First-principles data

Within a collision-limit estimate on ωB97M-V//PBE0-D3(BJ), the gas-phase reaction Mo(iPr-amd)3 → Mo(iPr-amd)2 + iPr-amd (iPr-amd: N,N'-diisopropylacetamidinato) (remark: not checked against measurements) is found to have a log10 of an upper bound on the high-pressure rate constant in s⁻¹ (200 °C) of -20.5, a log10 of an upper bound on the high-pressure rate constant in s⁻¹ (300 °C) of -13.0 and a log10 of an upper bound on the high-pressure rate constant in s⁻¹ (400 °C) of -7.7. the gas-phase reaction TaI4 → TaI3 + I was studied in a collision-limit estimate on ωB97M-V//PBE0-D3(BJ) (remark: not checked against measurements), where its log10 of an upper bound on the high-pressure rate constant in s⁻¹ (200 °C) equals -13.4, its log10 of an upper bound on the high-pressure rate constant in s⁻¹ (300 °C) equals -8.0 and its log10 of an upper bound on the high-pressure rate constant in s⁻¹ (400 °C) equals -4.2. Within a collision-limit estimate on PBE0-D3(BJ), the gas-phase reaction GaH → Ga + H (remark: not checked against measurements) is found to have a log10 of an upper bound on the high-pressure rate constant in s⁻¹ (200 °C) of -14.0, a log10 of an upper bound on the high-pressure rate constant in s⁻¹ (300 °C) of -8.9 and a log10 of an upper bound on the high-pressure rate constant in s⁻¹ (400 °C) of -5.3. the gas-phase reaction [InCl2(OtBu)]2 → 2 InCl2(OtBu) was studied in a collision-limit estimate on PBE0-D3(BJ) (remark: not checked against measurements), where its log10 of an upper bound on the high-pressure rate constant in s⁻¹ (200 °C) equals -6.8, its log10 of an upper bound on the high-pressure rate constant in s⁻¹ (300 °C) equals -2.0 and its log10 of an upper bound on the high-pressure rate constant in s⁻¹ (400 °C) equals 1.4. Within a collision-limit estimate on ωB97M(2)//PBE0-D3(BJ), the gas-phase reaction [Sc(vinyl)3]2 → 2 Sc(vinyl)3 (remark: not checked against measurements) is found to have a log10 of an upper bound on the high-pressure rate constant in s⁻¹ (200 °C) of 0.8, a log10 of an upper bound on the high-pressure rate constant in s⁻¹ (300 °C) of 4.2 and a log10 of an upper bound on the high-pressure rate constant in s⁻¹ (400 °C) of 6.5. the gas-phase reaction CH2I2 → CH2I + I was studied in a collision-limit estimate on ωB97M-V//PBE0-D3(BJ) (remark: not checked against measurements), where its log10 of an upper bound on the high-pressure rate constant in s⁻¹ (200 °C) equals -5.4, its log10 of an upper bound on the high-pressure rate constant in s⁻¹ (300 °C) equals -1.5 and its log10 of an upper bound on the high-pressure rate constant in s⁻¹ (400 °C) equals 1.2. Within a collision-limit estimate on r2SCAN-D4//PBE0-D3(BJ), the gas-phase reaction PH2(iPr) → PH2 + iPr (remark: not checked against measurements) is found to have a log10 of an upper bound on the high-pressure rate constant in s⁻¹ (200 °C) of -8.6, a log10 of an upper bound on the high-pressure rate constant in s⁻¹ (300 °C) of -3.8 and a log10 of an upper bound on the high-pressure rate constant in s⁻¹ (400 °C) of -0.5. Within a collision-limit estimate on ωB97M-V//PBE0-D3(BJ), the gas-phase reaction Ru(PhEt)(C4H6) → Ru(C4H6) + PhEt (C4H6: butadiene, PhEt: ethylbenzene) (remark: not checked against measurements; unsure, as CCSD(T) disagrees) is found to have a log10 of an upper bound on the high-pressure rate constant in s⁻¹ (200 °C) of -13.1, a log10 of an upper bound on the high-pressure rate constant in s⁻¹ (300 °C) of -7.4 and a log10 of an upper bound on the high-pressure rate constant in s⁻¹ (400 °C) of -3.3.